Calculated properties

Compound; Symmetry; System; Method; IP [eV]
(110)-oriented cubic O2Pt surface; Pa-3; 10.4 Å film; PBEsol; 6.3